First-principles data

1. Ba2ZnTe2F2 [P-4m2], +2.25% shear strain between [001] and [100]: DFT-PBEsol static dielectric constant κ 12.9